Compound  Symmetry  Method  Remark  Result
Pt(100) grown on Ca₄P₂O(001)  -  r2SCAN+rVV10  this method failed a lab check: work of separation  W_sep 2.44 J/m^2
NbB₂/Si(001) interface  -  r²SCAN  -  specific interface energy γi 1.61 J/m^2
MnAs(101̄0) grown on CaSe(100)  -  r2SCAN+rVV10  this method failed a lab check: work of separation  W_sep 0.405 J/m^2
Pm-3m HoHg(100) on Fm-3m MgO(100)  -  r2SCAN+rVV10 with HSE06 band edges  this method failed a lab check: a barrier's change between two metals on one substrate; 4f levels left out  Ec − EF at the interface 1.62 eV; EF − Ev at the interface 5.07 eV
P42/mnm MgF2(100) on P63/mmc MoTe2(0001)  -  r2SCAN+rVV10  -  W_sep 0.244 J/m^2; closest atomic contact across the interface 3.30 Å; interfacial dipole 0.318 eV
Ta4Ni4B3  P-6m2  the RPA on formation and cohesion (on r2SCAN's orbitals)  -  formation energy from exact exchange plus RPA correlation (EXX+RPA) -0.23 eV per atom; RPA cohesive energy 6.24 eV per atom
Fm-3m BaF2(111) on Fm-3m Rb2PbCl6(111)  -  r2SCAN+rVV10 with HSE06 band edges  -  hole barrier from BaF₂ into Rb₂PbCl₆ -1.44 eV; electron barrier from Rb₂PbCl₆ into BaF₂ 5.12 eV
SrTiO₃(110)/CuGaS₂(101) stack  -  r2SCAN+rVV10 with HSE06 band edges  -  hole barrier from SrTiO₃ into CuGaS₂ -1.96 eV; electron barrier from CuGaS₂ into SrTiO₃ -0.808 eV
Cmce Ba2PdF6(100) on P4mm BaTiO3(100)  -  r2SCAN+rVV10  -  W_sep 1.56 J/m^2; closest atomic contact across the interface 1.94 Å; interfacial dipole -0.445 eV
TeO₂/SnS₂ heterobilayer  -  HSE06 with r2SCAN's spin-orbit shift  -  calculated bandgap of SnS₂ 2.46 eV; calculated bandgap of TeO₂ 3.67 eV
Fm-3m Li2Te(111) on P-3m1 CaI2(0001)  -  r2SCAN+rVV10  -  W_sep 0.216 J/m^2; closest atomic contact across the interface 2.99 Å; interfacial dipole 0.391 eV
ZrN on Ge(001)  -  r²SCAN  -  specific interface energy γi 1.70 J/m^2
Cmcm HfGe2(010) on R-3c InF3(10-14), fit 2  -  r2SCAN+rVV10 with HSE06 band edges  this method failed a lab check: a barrier's change between two metals on one substrate  Ec − EF at the interface 0.572 eV; EF − Ev at the interface 5.87 eV
Fm-3m Au(100) on Fm-3m NaCl(100)  -  r2SCAN+rVV10  this method failed a lab check: work of separation  W_sep 0.432 J/m^2
TiO₂(100) (P4₂/mnm) grown on ZnF₂(101)  -  r2SCAN+rVV10  -  W_sep 1.70 J/m^2; closest atomic contact across the interface 1.99 Å; interfacial dipole 0.395 eV
PdSe(001)/AlNbO₄(001) stack  -  r2SCAN+rVV10 with HSE06 band edges  -  hole barrier from PdSe into AlNbO₄ 3.29 eV; electron barrier from AlNbO₄ into PdSe -0.917 eV
Hf6 O16 Th1 Zr1  P4̄2m  r²SCAN  -  volume per atom 14.7 A^3/atom
InSe(0001) (P6̄m2) grown on Ag₂BaGeS₄(100)  -  r2SCAN+rVV10  -  W_sep 0.230 J/m^2; closest atomic contact across the interface 3.39 Å; interfacial dipole -0.0833 eV
hexagonal CdS(101̄0)/InS(010) stack  -  r2SCAN+rVV10 with HSE06 band edges  -  hole barrier from CdS into InS -0.419 eV; electron barrier from InS into CdS -0.116 eV
amorphous Al₂Ti₂O₇/GaN  -  r²SCAN  a learned potential made the glass  volumetric mass density of the gate dielectric 3.14 g cm⁻³; optical dielectric constant of the insulator 3.65
Pt(111) grown on PbTi₃O₇(001)  -  r2SCAN+rVV10  this method failed a lab check: work of separation  W_sep 1.28 J/m^2
KCl(110) grown on RbHoSe₂(101̄4)  -  r2SCAN+rVV10  -  W_sep 0.327 J/m^2; closest atomic contact across the interface 2.85 Å; interfacial dipole -0.630 eV
BaO(100) grown on Bi₂MoO₆(110), coincidence cell 2  -  r2SCAN+rVV10  -  W_sep 0.813 J/m^2; closest atomic contact across the interface 2.10 Å; interfacial dipole -1.66 eV
CdBr₂(0001) [4H polytype]/rhombohedral Al₂O₃(0001) stack  -  r2SCAN+rVV10 with HSE06 band edges  -  hole barrier from CdBr₂ into Al₂O₃ -0.792 eV; electron barrier from Al₂O₃ into CdBr₂ -5.10 eV
NaCl(100) grown on FeSi(100)  -  r2SCAN+rVV10  -  W_sep 0.464 J/m^2; closest atomic contact across the interface 2.49 Å; interfacial dipole -1.59 eV
Fe4 Sb4 Ta3 Ti1  P4̄3m  r²SCAN  -  bulk modulus K 171 GPa
P4/mmm TiAl(110) on P42/mnm MgSb2O6(101), fit 3  -  r2SCAN+rVV10  this method failed a lab check: work of separation  W_sep 3.34 J/m^2
YF₃(010)/tetragonal GeO₂(110) stack  -  r2SCAN+rVV10 with HSE06 band edges  -  hole barrier from YF₃ into GeO₂ -2.63 eV; electron barrier from GeO₂ into YF₃ 3.94 eV
BaPd(010) grown on HfN(100)  -  r2SCAN+rVV10  -  W_sep 0.751 J/m^2; closest atomic contact across the interface 3.06 Å; contact potential difference Φ(BaPd) − Φ(HfN) 0.0478 eV
ZrTe₂(0001) grown on hexagonal BN(0001)  -  r2SCAN+rVV10  -  closest atomic contact across the interface 3.64 Å; interfacial dipole 0.235 eV
In₀.₅₆₂₅Ga₀.₄₃₇₅As/In₀.₁₂₅Al₀.₆₈₇₅Ga₀.₁₈₇₅As₀.₆₈₇₅Sb₀.₃₁₂₅ grown on InP(001)  -  HSE06 + spin-orbit coupling  -  electron barrier from In₀.₅₆₂₅Ga₀.₄₃₇₅As into In₀.₁₂₅Al₀.₆₈₇₅Ga₀.₁₈₇₅As₀.₆₈₇₅Sb₀.₃₁₂₅ 0.951 eV; hole barrier from In₀.₅₆₂₅Ga₀.₄₃₇₅As into In₀.₁₂₅Al₀.₆₈₇₅Ga₀.₁₈₇₅As₀.₆₈₇₅Sb₀.₃₁₂₅ 0.0247 eV; calculated bandgap of In₀.₅₆₂₅Ga₀.₄₃₇₅As 0.601 eV; calculated bandgap of In₀.₁₂₅Al₀.₆₈₇₅Ga₀.₁₈₇₅As₀.₆₈₇₅Sb₀.₃₁₂₅ 1.58 eV
Si₀.₀₉₃₇₅Ge₀.₉₀₆₂₅/Si₀.₂₁₈₇₅Ge₀.₇₈₁₂₅ grown on Si₀.₇₅Ge₀.₂₅(001)  -  HSE06 + spin-orbit coupling  -  electron barrier from Si₀.₀₉₃₇₅Ge₀.₉₀₆₂₅ into Si₀.₂₁₈₇₅Ge₀.₇₈₁₂₅ -0.0564 eV; hole barrier from Si₀.₀₉₃₇₅Ge₀.₉₀₆₂₅ into Si₀.₂₁₈₇₅Ge₀.₇₈₁₂₅ 0.133 eV; calculated bandgap of Si₀.₀₉₃₇₅Ge₀.₉₀₆₂₅ 0.634 eV; calculated bandgap of Si₀.₂₁₈₇₅Ge₀.₇₈₁₂₅ 0.710 eV